formula & space group & method & electron effective mass m* [m₀] \\
\hline
AgCr$_{2}$O$_{6}$ & P$\bar{1}$ & r2SCAN+U & 5.10 \\
KFe2Al3Si2O10(OH)2 & P1 & r2SCAN+U & 0.83 \\
Cr2Se2ICl & Pmm2 & r2SCAN+rVV10 & 0.60 \\
Ba$_{4}$AlSbO$_{8}$ & Cmmm & r²SCAN & 0.50 \\
BaAsF$_{5}$ & Pbcm & r²SCAN & 1.20 \\
PbFe$_{2}$Cl$_{8}$ & C2/m & r2SCAN+U+rVV10 & 20.00 \\
Ba$_{2}$GeBr$_{6}$ & P2$_{1}$/c & r2SCAN+rVV10 & 1.20 \\
Tl$_{6}$TeO$_{6}$ & R$\bar{3}$ & r²SCAN & 0.81 \\